DFT-r2SCAN predicts that interstitial Na at the Si core of the Frank partial of vacancy type in SiC [P63mc] (4H polytype, Burgers vector 1/4[0001], line along ⟨11-20⟩, fault plane (0001), lowest core structure found, one defect per 12.3 Å of line) (remark: not checked against measurements) has an ε(+2/+1) − E_VBM,bulk at the core of 0.70 eV and an ε(+1/0) − E_VBM,bulk at the core of 1.33 eV.
DFT-PBEsol predicts that (Al, Ta) co-doped SrZrO3 perovskite (1 Al and 1 Ta on Zr sites per 8 f.u.) (lowest arrangement found, stress-free, space group P-1) (remark: not checked against measurements) has a lowest Γ-point optical phonon frequency (40-atom cell, no LO-TO splitting) of 31 cm⁻¹ and a Gamma-point frequency of the top optical branch (40-atom cell, nonanalytic term omitted) of 820 cm⁻¹.
DFT-HSE06 gives N on C's site next to S on C's site in C [Fd-3m] (in its lowest form at each charge) a lowest eigenvalue of the elastic dipole tensor in charge state +1, with the Fermi level at the VBM (positive for lattice expansion) of 16.2 eV, a P2 (principal elastic dipole components ordered P1 ≤ P2 ≤ P3, positive = expansive), q = +1, EF = E_VBM of 16.2 eV and a largest principal value of the elastic dipole tensor in charge state +1 with the Fermi level at the VBM (positive for lattice expansion) of 48.3 eV.
DFT-HSE06 predicts that a vacancy of O next to a vacancy of O in ZrSiO4 [I41/amd] (charge +1, spin 1/2, about C2v symmetry, nucleus: O with 1 Si at 1.63 Å and 2 Zr at 2.05 to 2.29 Å, 5.52 Å from the atom with the most spin, mean of 2 alike) has an oxygen-17 hyperfine interaction tensor eigenvalue closest to zero of -5.44 MHz, a principal component of A(¹⁷O) with the second-largest magnitude of -5.56 MHz, a principal component of A(¹⁷O) with the largest absolute value of -6.95 MHz and a core spin-polarisation contribution to A_iso(¹⁷O) of 0.15 MHz.
r²SCAN+rVV10//rev-vdW-DF2 predicts that H2* on Mo3Si(110) (Si-terminated) with 14.8 O per nm² pre-adsorbed (1.35 nm² cell) (remark: the same calculation in rev-vdW-DF2 missed its lab check on clean surfaces; the surface itself rearranges; the layer rearranges into a lower form than its reference) has an adsorption energy E_ads (negative = bound) of -0.06 eV.
ωB97M-V//r²SCAN+rVV10 gives C2H6 adsorbed on α-cristobalite SiO2(101) with 4.9 F per nm² (coverage 0.61 per nm², intact) (remark: not checked against measurements) an adsorption energy (negative if bound) of -0.25 eV.
r²SCAN+rVV10 predicts that an individual magnesium atom on otherwise adsorbate-free germanium (100) with rows of buckled dimers forming a p(2×2) structure (unreacted with the surface) (remark: this method missed its lab check) has an adatom binding energy Eb, free-atom reference (positive = bound) of 1.93 eV.
RPBE//rev-vdW-DF2 predicts that SiH3Cl* → SiH2Cl* + H* on Co/Si-terminated CoSi(100) with 0.6 iPr-dad per nm² (1.56 nm² cell, iPr-dad: 1,4-diisopropyl-1,4-diazabutadiene) (remark: not checked against measurements; it may split as it lands) has a ΔE_rxn (species adsorbed separately) of -0.07 eV.
PBEsol on HSE06 geometries gives the F–vacancy complex (F_O–V_O) in α-quartz GeO2 [P3_121] (charge 0, spin 1/2, about C1 symmetry, nucleus: Ge with 2 O at 1.78 to 1.79 Å, 2.77 Å from the atom with the most spin) (remark: this charge is never the stable one; the isotropic part lacks core polarization) an a_iso(⁷³Ge) of -439 MHz and a b(⁷³Ge) (hyperfine tensor with A∥ = a + 2b) of -9.15 MHz.
RPBE on r²SCAN geometries gives vacancy-assisted Bi migration in B2 Ta1 [P6/mmm] (on Ta's site, paired with a vacancy of Ta) (remark: not checked against measurements; activation energies built on it missed their lab check) a barrier to migration parallel to the (001) plane of 5.66 eV, an upper bound on the barrier to 3D long-range migration, Em of 7.13 eV and an energy of the highest solute–vacancy exchange transition state above the lowest-energy solute–vacancy pair of 2.26 eV.
r²SCAN+rVV10 gives the reaction Ga* + 3 F* + 3 H(Me2amd)(g) → Ga vacancy + Ga(Me2amd)3(g) + 3 HF(g) (Me2amd = N,N'-dimethylacetamidinate) at a top Ga atom (originally bonded to 5 F) on fivefold site of GaF3(01-12) (2.01 nm² cell) (remark: this method missed its lab check on which materials etch) a total reaction energy per atom removed of 4.83 eV.
DFT-HSE06 predicts that a P-for-O substitution in O1 Zn1 (net spin 0 μB at charge +5 and 1 μB at charge +4, in a metastable form at charge +5) (remark: it has rearranged away from the named sites; the same atoms are lower as another defect; one charge is never the lowest (negative U); an unsure charge correction) has a mass-weighted structural difference ΔQ = (Σ mi ΔR_i²)^½ between charge states +5 and +4 of 5.94 amu^½ Å and a largest shift in atomic position between the relaxed +5 and +4 charge states of 0.47 angstrom.
PBEsol ΔSCF on r²SCAN+rVV10 geometries predicts that a C atom (bonded to 3 H and C; one of 4 alike) of intact adsorbed Zr(NEtMe)4 on clean Mo(110) surface (coverage 0.65 per nm²) (remark: its lab check passed, but had no case like this; a charge-transfer final state, so the main line may lie higher) has a C 1s core-level binding energy relative to EF (calibrated against one experimental peak) of 285.36 eV.
HSE06 ΔSCF gives a Zr atom (bonded to 6 O at 1.99 to 2.61 Å and 1 Cl at 3.13 Å; bonded to the added Cl; 1.5 Å into the orthorhombic Hf0.5Zr0.5O2 from the interface) at an O vacancy with added Cl (charge +3; 0.5 Å into the amorphous SiO2 from the interface) in a stack of orthorhombic Hf0.5Zr0.5O2(100)/amorphous SiO2 stack (remark: atoms' shifts narrowly missed their lab check; one small model of the interface; the alloy is an ordered stand-in) a chemical shift of the Zr 3d line relative to its mean in defect-free orthorhombic Hf0.5Zr0.5O2 of 1.06 eV.
HSE06 on r²SCAN geometries predicts that an O atom (bonded to 3 In at 2.03 to 2.17 Å) in amorphous 10:1:1 indium-gallium-zinc oxide (defect-free, quenched sample 7) (remark: such values missed their lab check; a learned potential made the glass) has a ¹⁷O C_Q of 4.35 MHz.
ωB97M-V/SMD//B3LYP-D4 with no outer waters gives C2H3N3 binding to [Co(C2H3N3)(H2O)5]³⁺ in water (giving [Co(C2H3N3)2(H2O)4]³⁺ + H2O) (ligand, in any protonation state: 1,2,4-triazole) (remark: this method missed its lab check; the method's mean absolute error on like measurements is 9.3 log units) a decadic logarithm of the complexation constant at 25 °C of 7.9 and a standard free energy of reaction (ΔG°_r, 25 °C) of -44.8 kJ/mol.